| crystal | system | functional | remark | result |
|---|---|---|---|---|
| amorphous HfO2 with 6.7 OH per nm² | reaction O-H* + Ru(dmpd)2 → O-Ru(dmpd)* + Hdmpd (Ru(dmpd)2 = bis(2,4-dimethylpentadienyl)ruthenium), 1.19 nm² cell | rev-vdW-DF2//r2SCAN+rVV10 | r2SCAN+rVV10 missed its lab check on barriers; an approximate top, which may be no true saddle; one patch of a glass that a learned potential made; the saddle may be that of another motion | reaction barrier from the adsorbed state 1.42 eV; ΔE‡ relative to the separated reactants 0.21 eV |
| Al,Ta-codoped polar orthorhombic HfO2 (Pca2₁) with 6.25% Al and 6.25% Ta on the cation sites | film orientation (001), 0% biaxial strain, Hf28Al2Ta2O64 simulation cell, one quasi-random structure | r2SCAN+rVV10 | not checked against measurements | mean strain-clamped static permittivity, electronic plus ionic 21.8; static relative permittivity εr along the film normal at constant strain 23.0; one third of the trace of the optical dielectric tensor 4.72; static dielectric constant for E ∥ a (long axis), clamped cell 18.6; b-axis static k value at fixed strain 23.7; polar-axis (c) static dielectric constant, strain-clamped 23.0 |